## Cs4Rb2O (space group P21/m, no. 11), (110) face
r2SCAN results
work function Φ: 1.82 eV